PBE predicts that the (110) facet of chalcopyrite CuBS2 (5.3 Å film) has an electron affinity χ of 4.5 eV.

LDA predicts that the (11-20) facet of rhombohedral Mg1 O2 Zn1 (R3m) (4.9 Å film) has a VBM depth below vacuum of 5.9 eV.

HSE06@PBE gives the (100) facet of tetragonal LiInO2 (4.3 Å film) an electron affinity χ of 3.4 eV.

PBEsol predicts that Zn substituting for Ni in TiNiSi2 (Pmmm) (1 in 8) has a cell length a of 3.499 Å, a unit-cell edge length b of 3.708 Å, a unit-cell parameter c of 3.897 Å, a mean dopant-site bond length (CN = 12) of 2.678 Å and an atomic volume change ΔΩ/Ω_0 of 1.698 %.

MACE-MPA-0 (machine-learned potential) gives PbSb2O6 (P-31m) a compression modulus of 88 GPa.

LDA gives O substituting for N (site 1 of 2) in β-Cr2N (P-31m) (1 in 9) (remark: doubtful: it includes the strain energy of another functional's geometry) a ΔE_sub of 0.0 eV.

PBE predicts that a silicon atom occupying an aluminum lattice site (Si_Al) in rhombohedral Al2 La1 O6 Y1 (R32) (1 in 8) (remark: doubtful) has a total spin magnetic moment of the cell of 0.401 μ_B and a largest on-site spin moment of 0.026 μ_B.

PBEsol predicts that the (010) facet of monoclinic Cu2 Ni1 Sn1 (P21/m) (8.6 Å film) has a work function of 4.7 eV.

WC predicts that Ni substituting for Fe in CrFeB4 (P-6m2) (1 in 4) has an average DOS within approximately ±0.4 eV of the Fermi level of 0.456 states/eV per atom.

PET-OMat-S (machine-learned potential) gives rhombohedral S3 Se2 Zn5 (R3m) a formation energy per atom of -0.8 eV per atom.

MACE-MPA-0 (machine-learned potential) gives trigonal La1 Lu1 O3 (P3m1) a mean atomic volume of 15 A^3/atom.

PBEsol gives the (11-20) facet of rhombohedral Hg2 S1 Te1 (R3m) (4.4 Å film) a VBM depth below vacuum of 5.3 eV.

LAK predicts that a neutral niobium vacancy (V_Nb) in monoclinic Nb1 O5 Sb1 (Cc) (28-atom cell) has a calculated largest gap near E_F of 1.458 eV and a calculated occupied-unoccupied gap of 0.846 eV.

LDA gives a bismuth atom occupying a silicon lattice site (Bi_Si) in tetragonal Hf1 Ni2 Si2 (I4/mmm) (1 in 10) an average DOS within approximately ±0.4 eV of the Fermi level of 0.486 states/eV per atom.

PBEsol predicts that the (010) surface of TaMo (Cmmm) (6.9 Å film) has a surface energy γ of 2.9 J/m².

PBEsol predicts that a (100)-oriented slab of Al2 O3 (about 12 Å thick) has an electron affinity χ of 2.6 eV.